crystal, space group, theory, remark, result
orthorhombic TaPd2, Immm, LAK, not checked against measurements, "product ρλ of resistivity and mean free path (constant mean free path, along a) 7.30 ×10⁻¹⁶ Ω m²; product ρλ of resistivity and mean free path (constant mean free path, along b) 8.23 ×10⁻¹⁶ Ω m²; product ρλ of resistivity and mean free path (constant mean free path, along c) 19.1 ×10⁻¹⁶ Ω m²; product ρλ of resistivity and mean free path (constant mean free path, averaged over directions) 9.65 ×10⁻¹⁶ Ω m²"
gas-phase dissociation Al(EtCp)Me2⁺ → AlMe2 + EtCp⁺, -, ωB97M-V//ωB97X-D3(BJ), not checked against measurements; a ground state's spin is unsure, dissociation energy at 0 K 3.82 eV